Calculated properties

silicon dioxide in P41212, No. 92, (001) cleavage, α-cristobalite structure, cut between atomic planes 0.79 Å apart, with O outermost on both sides, reconstructed in a cell of 4.97 × 9.94 Å
functional: r2SCAN+rVV10 on r2SCAN geometries
remark: not checked against measurements; may depend on the slab's thickness; the slab may have begun to change phase, so it may depend on the thickness
work of cleavage into two relaxed surfaces with the energetically most favourable structure found at the r2SCAN level: 1.791 J m⁻²

strontium fluoride in Fm-3m, No. 225, (110) cleavage, fluorite type, stepped separation surface, surface cell 4.09 × 11.58 Å
functional: PBEsol on rescaled r2SCAN geometries
remark: not checked against measurements
work of cleavage into two relaxed surfaces with the energetically most favourable structure found at the r2SCAN level: 1.039 J m⁻²

niobium disilicide in P6222, No. 180, (0001) cleavage, C40-type structure, split across a 2.19 Å interlayer gap, exposing niobium and silicon on each face
functional: r2SCAN+rVV10 on r2SCAN geometries
remark: not checked against measurements; r2SCAN probably overstates the clean faces' magnetism
relaxed work of separation W_sep in the 1×1 surface cell (both surfaces combined): 5.30 J m⁻²
rigid decohesion energy (sum over both surfaces, no relaxation): 5.43 J m⁻²
critical stress σ_c for rigid cleavage, estimated at the r²SCAN peak-stress opening: 38.0 GPa

ruthenium metal in P63/mmc, No. 194, cleavage along a (0001) plane doped with Sn at Ru sites, 3.95 Sn atoms/nm² (1 per 4 primitive surface cells), charge-neutral supercell, cleaved between atomic layers 2.13 Å apart
functional: DFT-r2SCAN
remark: not checked against measurements; r2SCAN probably overstates the clean faces' magnetism
energy per unit cross-sectional area to cleave into two relaxed surfaces: 4.29 J m⁻²

copper in Fm-3m, No. 225, cleavage along a (111) plane doped with Ag at Cu sites, 18.09 Ag atoms/nm² (1 per primitive in-plane cell), charge-neutral supercell, cleaved between atomic layers 2.06 Å apart
functional: DFT-r2SCAN
remark: not checked against measurements
energy per unit cross-sectional area to cleave into two relaxed surfaces: 2.11 J m⁻²

titania in P42/mnm, No. 136, (001) cleavage, rutile-type, stepped cut in a 4.60 × 9.19 Å cell
functional: DFT-r2SCAN
remark: not checked against measurements; may depend on the slab's thickness
work of cleavage into two relaxed surfaces with the energetically most favourable structure found at the r2SCAN level: 2.98 J m⁻²

iron in Im-3m, No. 229, cleavage along a (100) plane doped with Sn at Fe sites, 3.22 Sn atoms/nm² (1 per 4 primitive surface cells), charge-neutral supercell, cleaved between atomic layers 1.39 Å apart
functional: r2SCAN on rescaled PBEsol geometries
remark: not checked against measurements
energy per unit cross-sectional area to cleave into two relaxed surfaces: 3.88 J m⁻²

beryllium telluride in F-43m, No. 216, (111) cleavage, cleaved between atomic layers 2.45 Å apart, one surface Be-terminated and the other Te-terminated
functional: HSE06 on r2SCAN geometries
remark: not checked against measurements; may depend on the slab's thickness; may be of another magnetic state
relaxed work of separation W_sep in the 1×1 surface cell (both surfaces combined): 2.50 J m⁻²

molybdenum in Im-3m, No. 229, cleavage along a (100) plane doped with Fe at Mo sites, 2.52 Fe atoms/nm² (1 per 4 primitive surface cells), charge-neutral supercell, cleaved between atomic layers 1.58 Å apart
functional: DFT-r2SCAN
remark: not checked against measurements; not fully relaxed; r2SCAN probably overstates the clean faces' magnetism
energy per unit cross-sectional area to cleave into two relaxed surfaces: 6.42 J m⁻²

RuO2 in P42/mnm, cleavage on the (001) plane, rutile-type structure, cut between atomic planes 1.55 Å apart, with Ru and O outermost on both sides
functional: r2SCAN+rVV10 on r2SCAN geometries
remark: not checked against measurements
relaxed work of separation W_sep in the 1×1 surface cell (both surfaces combined): 4.51 J m⁻²

Rh in Fm-3m, cleavage through a sheet of Re on Rh sites in the (111) plane, 4.0 Re per nm² or 1 per 4 primitive cells of the plane, neutral cell, cut between atomic planes 2.19 Å apart
functional: DFT-r2SCAN
remark: not checked against measurements; r2SCAN probably overstates the clean faces' magnetism
energy per unit cross-sectional area to cleave into two relaxed surfaces: 4.87 J m⁻²

Ir in Fm-3m, cleavage through a sheet of Sn on Ir sites in the (111) plane, 3.91 Sn per nm² or 1 per 4 primitive cells of the plane, neutral cell, cut between atomic planes 2.22 Å apart
functional: DFT-r2SCAN
remark: not checked against measurements
energy per unit cross-sectional area to cleave into two relaxed surfaces: 3.93 J m⁻²